With r2SCAN+rVV10, we obtain for the band of the Hf-O stretch of OH bonded to Hf (the 3rd highest in wavenumber of 3 such; one mode per cell) at the reacting site after the step O-Hf(C5H5)(OH)2* + H2O → O-Hf(OH)3* + CpH (earlier: HfCp(NMe2)3 binds at O-H and loses NMe2 as HNMe2, then H2O replaces the grafted group's NMe2 with OH, releasing HNMe2 (twice)) on (101)-oriented alpha-cristobalite SiO2 with 4.9 Q3 Si-OH surface sites per nm² (1.6 nm² supercell) (remark: not checked against measurements; the product may have lower forms; less sure, as it couples to atoms that were held) an absolute IR intensity A per cell (E-field perpendicular to the surface) of 2.5 km/mol.